Calculated properties

According to r²SCAN, cleavage through a sheet of N on Si sites in the (111) plane of Si (space group Fd-3m) (1.95 N per nm² or 1 per 4 primitive cells of the plane, neutral cell, cut between atomic planes 2.36 Å apart) (remark: on a k-mesh that may miss the band edges) has a calculated energy gap E_g with the separation across the cleavage plane rigidly increased by 2.2 Å of 0.00 eV.
At the r²SCAN level, AlN (space group P63mc) (wurtzite structure, under a constant hydrostatic pressure of 8 GPa, in tension along [2-1-10], other stresses relaxed, stress and strain counted from the hydrostatic state) (remark: on a coarse k-mesh that may miss the band edges) shows an E_g at the highest stress reached with r2SCAN of 4.15 eV.